{"compound": "BaRuPtO₆(112̄0)", "space_group": "P312", "system": "5.3 Å film", "method": "DFT (r2SCAN)", "specific surface energy [J m⁻²]": 0.74}